Q: What does HISS give for the (001) surface of Ni2Cu (space group I41/amd) (10.5 Å film)?
A: The calculated energy band gap is 0.0 eV.

Q: What does HISS give for the (110) surface of Cu4AgCo (space group P4mm) (thickness t = 7.3 Å)?
A: The calculated energy band gap is 0.0 eV.

Task: estimate the rVV10 result for a free-standing 2D crystal of NiMnS4 (space group C2/m) (1-layer).
Answer: calculated energy band gap 0.0 eV

Q: What does hybrid DFT (HSE06) give for the (10-10) surface of NaN3 (space group R-3m) (7.4 Å film)?
A: The calculated energy band gap is 2.4 eV.

Q: What does hybrid DFT (HSE06) give for the (101) surface of WCaO4 (space group I41/a) (thickness t = 14.2 Å)?
A: The calculated energy band gap is 5.9 eV.

Q: What does DFT (PBEsol) give for a (001)-oriented film of Ga5Au2 (roughly 10 angstroms thick, using the ordered phase's crystallographic axes, outermost gold atoms replaced by copper)?
A: The calculated energy band gap is 0.0 eV.

Task: estimate the r2SCAN+rVV10 result for the (11-20) surface of MgCN2 (space group P63/mmc) (thickness t = 4.9 Å).
Answer: calculated energy band gap 3.2 eV

Task: estimate the HSEsol result for the (110) surface of RuW2Ta3 (space group P4/mmm) (thickness t = 9.0 Å).
Answer: calculated energy band gap 0.0 eV

Task: estimate the DFT (r2SCAN) result for the (001) surface of SnCu8 (space group I4/mmm) (thickness t = 3.7 Å).
Answer: calculated energy band gap 0.0 eV

Task: estimate the hybrid DFT (HSE06) result for the (110) surface of AlIrSc2 (space group P4/mmm) (thickness t = 11.6 Å).
Answer: calculated energy band gap 0.0 eV

Task: estimate the optB88-vdW result for Ti2NiAl3 (space group P63/mmc).
Answer: calculated energy band gap 0.0 eV

Q: What does r2SCANh give for V2ScLaO8 (space group I-4m2)?
A: The calculated energy band gap is 4.1 eV.

Q: What does hybrid DFT (HSE06) give for the (010) surface of Mn2B (space group Fddd) (thickness t = 3.5 Å)?
A: The calculated energy band gap is 0.0 eV.
In the lab, bulk Mn2B (phase not stated) shows a band gap of 0 eV (a metal, no gap).

Q: What does hybrid DFT (HSE06) give for GaAlZnSiAs4 (space group I-4)?
A: The calculated energy band gap is 1.9 eV.

Task: estimate the optPBE-vdW result for GaCoRhFe (space group F-43m).
Answer: calculated energy band gap 0.0 eV

Q: What does hybrid DFT (HSE06) give for Ti2Ga3AlO10 (space group Cm)?
A: The calculated energy band gap is 4.7 eV.

Q: What does DFT (r2SCAN) give for the (100) surface of AgCeAs2 (space group P4/nmm) (thickness t = 6.1 Å)?
A: The calculated energy band gap is 0.0 eV.

Q: What does evGW0@r2SCAN give for AlGa3PN2As (space group Pm)?
A: The calculated energy band gap is 0.9 eV.

Task: estimate the hybrid DFT (HSE06) result for a (001)-oriented film of Cu2AuPd2 (~9 Å slab cut parallel to {110} of the tetragonal parent structure, with Zn occupying the outermost Pd sites).
Answer: calculated energy band gap 0.0 eV

Task: estimate the hybrid DFT (HSE06) result for the (110) surface of La5Se4S (space group I4/mmm) (12.0 Å film).
Answer: calculated energy band gap 0.0 eV

Q: What does DFT (PBEsol) give for the (010) surface of Hf6CoPd2 (space group Amm2) (20.6 Å film)?
A: The calculated energy band gap is 0.0 eV.

Q: What does DFT (r2SCAN) give for the (10-10) surface of ThFr2I6 (space group P-3m1) (thickness t = 7.3 Å)?
A: The calculated energy band gap is 3.5 eV.

Task: estimate the DFT (r2SCAN) result for AlIr6Y2B3 (space group P-6m2).
Answer: calculated energy band gap 0.0 eV

Task: estimate the r2SCAN+D3(BJ) result for the (11-20) surface of KLiRhF6 (space group P312) (10.5 Å film) (remark: doubtful: the gap is so narrow that the bands may be crossed or inverted).
Answer: calculated energy band gap 0.1 eV